DFT results

GGA-PBEsol gives NaLiMgS2 (I-4m2) a density of 1.959 g/cm³, a mean distance to the nearest neighbour of 2.608 Å, a lattice constant a of 3.977 Å, a lattice constant c of 12.69 Å and a mean distance from the Na site to its 20 nearest neighbours of 3.623 Å. GGA-PBEsol gives Ac1 O6 Sc1 W1 (P312) a calculated smallest direct gap of 3.337 eV.